First-principles data

interstitial H near the a-SiO2/a-InGaZnO4 interface in structure model 2 (on the a-InGaZnO4 side, 0.2 Å from interface 1, bonds: 1 O at charge +1, 1 In and 1 Zn at charge -1) was studied in TASK (remark: one site in one model; shallow levels aren't counted; includes a wider rearrangement of the stack), where its stable charge state at the a-InGaZnO4 VBM equals 1 e and its q(E_F = E_CBM), a-InGaZnO4 equals -1 e.
O vacancy with 2 added H atoms near the amorphous Al2O3/amorphous InGaZnO4 interface (at a depth of 2.5 Å in amorphous InGaZnO4 from interface 2) was studied in HISS (remark: one site in one model; shallow levels aren't counted; the passivant doesn't stay bonded at the defect; includes a wider rearrangement of the stack), where its stable charge state at the a-InGaZnO4 VBM equals 4 e and its q(E_F = E_CBM), a-InGaZnO4 equals 2 e.